Computed values

formula & space group & case & functional & result \\
\hline
RbIn4I5 & I4/m & +0.75% biaxial strain in the (001) plane & r²SCAN+rVV10 & energy relative to the unstrained cell 0.658 meV/atom; mean in-plane stress, positive in tension 0.324 GPa \\
Cu1 La1 Mg1 P2 & P3m1 & -0.8% biaxial strain in the (11-20) plane & PET-MAD-S 1.6+D3(BJ) (machine-learned potential) & energy relative to the unstrained cell 1.194 meV/atom; mean in-plane stress, positive in tension -1.236 GPa \\
Ba3 Ni1 O4 & R3̄c & +1.2% uniaxial strain along [11-20] & MACE-MPA-0+D3(BJ) (machine-learned potential) & energy relative to the unstrained cell 0.791 meV/atom; uniaxial stress, positive in tension 1.103 GPa \\
Al2 In1 P3 & I4̄m2 & +3% uniaxial strain along [001] & GGA-PBEsol & energy relative to the unstrained cell 4.479 meV/atom; uniaxial stress, positive in tension 2.277 GPa \\
Cu1 Rh1 Ti1 & C2/c & +4.5% biaxial strain in the (010) plane, other dimensions held & MACE-MPA-0 (machine-learned potential) & energy relative to the unstrained cell 61.33 meV/atom; mean in-plane stress, positive in tension 13.65 GPa \\
H6 Os1 Th1 & R3̄m & +2% biaxial strain in the (10-10) plane & MACE-MPA-0+D3(BJ) (machine-learned potential) & energy relative to the unstrained cell 4.843 meV/atom; mean in-plane stress, positive in tension 4.395 GPa \\
ordered Mg₀.₅Hg₀.₅O & R3̄m & +2% uniaxial strain along [1-100], other dimensions held & SCAN+rVV10 & energy relative to the unstrained cell 2.175 meV/atom; uniaxial stress, positive in tension 3.032 GPa \\
Ag2 S1 Se3 Si1 Zn1 & Cm & -2.4% biaxial strain in the (100) plane, other dimensions held & PET-OMAD-S (machine-learned potential) & energy relative to the unstrained cell 12.13 meV/atom; mean in-plane stress, positive in tension -3.756 GPa \\
Ge3 N4 & P31c & +2.4% biaxial strain in the (11-20) plane & r2SCAN meta-GGA & energy relative to the unstrained cell 15.59 meV/atom; mean in-plane stress, positive in tension 8.259 GPa \\
Au3 K1 Na2 P2 & R3̄m & +4.5% shear strain between [1-100] and [0001] & PET-MAD-S 1.6 (machine-learned potential) & energy relative to the unstrained cell 2.350 meV/atom; shear stress 0.724 GPa \\
B2 N1 P1 & P3m1 & +3% biaxial strain in the (10-10) plane, other dimensions held & optB88-vdW & energy relative to the unstrained cell 26.97 meV/atom; mean in-plane stress, positive in tension 14.82 GPa \\
Al1 La1 Li2 O4 & I4̄2m & +0.8% biaxial strain in the (110) plane & MACE-MPA-0 (machine-learned potential) & energy relative to the unstrained cell 0.673 meV/atom; mean in-plane stress, positive in tension 1.154 GPa \\